{"formula": "CdZnTeSe", "sg": "R3m", "xc": "HSE06 with spin-orbit coupling", "E_g,dir − E_g (HSE06+SOC) [eV]": 0.00, "HSE06 band gap reduction due to spin-orbit coupling [eV]": 0.27}
{"formula": "B2Ir5Sc2Ti", "sg": "P4/mbm, #127", "xc": "r²SCAN+rVV10", "magnetization M [Bohr magnetons per atom]": 0.00}
{"formula": "Sc2O", "sg": "P-3m1", "case": "(01-11) surface", "xc": "r2SCAN", "surface energy per unit area [J m-2]": 1.11}
{"formula": "AgAlMg2Te4", "sg": "I-42m, #121", "xc": "r2SCAN", "κ_lat along the a axis at room temperature from the phonon Boltzmann equation in r2SCAN [W/m·K]": 2.85, "lattice thermal cond. κ_latt ∥ b (T = 300 K, r2SCAN, Boltzmann eq.) [W/m·K]": 2.85, "phonon thermal conductivity along the c axis at room temperature from r2SCAN Boltzmann transport calculations [W/m·K]": 2.90, "thermal-conductivity-weighted median phonon mean free path at room temperature from r2SCAN BTE calculations [nm]": 106.6, "isotope-pure κ_ph at room temperature, averaged over directions (BTE, r2SCAN) [W/m·K]": 2.90, "proportion of the scattering of heat-conducting phonons due to four-phonon processes at room temperature with the r²SCAN meta-GGA [%]": 23}